Calculated properties

At the DFT-PBEsol level, the band of the umbrella of CH3 bonded to N (one mode per cell) at the reacting site before the step O-Hf(C5H5)(NMe2)(OH)* + H2O → O-Hf(C5H5)(OH)2* + HNMe2 (earlier: HfCp(NMe2)3 binds at O-H and loses NMe2 as HNMe2, then H2O replaces the grafted group's NMe2 with OH, releasing HNMe2) on (101) surface of α-cristobalite SiO2 with 4.9 Q³ silanols/nm² (cell area 1.6 nm²) (remark: such values missed their lab check in r2SCAN+rVV10) shows a harmonic wavenumber of 1369 cm-1.
At the r2SCAN+rVV10 level, a loss peak (mostly the O-H stretch of hydrogen-bonded OH bonded to Si) in the infrared difference spectrum (after less before, reacting groups only, field normal to the surface, 20 cm-1 line width) of the step O-H* + O-MoO2Cl* → (O)2MoO2* + HCl (earlier: MoO2Cl2 binds at O-H and loses Cl as HCl) on Si(100)-(2×1), with one OH and one H on each dimer, and every OH on the same side of the row (1.2 nm² cell) (remark: the product may have lower forms) shows a harmonic wavenumber of 3566 cm-1.